We ran r²SCAN on Na3B3O7H2 (Pnma) and found that its mean on site force constant (Na) is 60 N/m, its mean on site force constant (H) is 253 N/m, its mean on site force constant (B) is 612 N/m and its mean on site force constant (O) is 407 N/m. We ran r2SCAN+U on NiV2O6 (P-1) and found that its mean on site force constant (Ni) is 200 N/m, its mean on site force constant (V) is 627 N/m and its mean on site force constant (O) is 255 N/m. We ran r²SCAN on ZnPtF6 (R-3) and found that its mean on site force constant (Zn) is 164 N/m, its mean on site force constant (Pt) is 832 N/m and its mean on site force constant (F) is 162 N/m. When AsSe2 (C2) is calculated with r2SCAN+rVV10, the mean on site force constant (As) is 134 N/m and the mean on site force constant (Se) is 112 N/m. When ThAgRbSe3 (Cmcm) is calculated with r2SCAN+rVV10, the mean on site force constant (Rb) is 27 N/m, the mean on site force constant (Ag) is 65 N/m, the mean on site force constant (Th) is 161 N/m and the mean on site force constant (Se) is 94 N/m. When In2SiF6 (Fmmm) is calculated with r2SCAN+rVV10, the mean on site force constant (In) is 42 N/m, the mean on site force constant (Si) is 598 N/m and the mean on site force constant (F) is 167 N/m. We ran r²SCAN on Cr4InAuS8 (F-43m) and found that its mean on site force constant (Au) is 47 N/m, its mean on site force constant (In) is 158 N/m, its mean on site force constant (Cr) is 191 N/m and its mean on site force constant (S) is 155 N/m. When YF3 (yttrium fluoride) (P6_3/m) is calculated with r²SCAN, the mean on site force constant (Y) is 260 N/m and the mean on site force constant (F) is 115 N/m.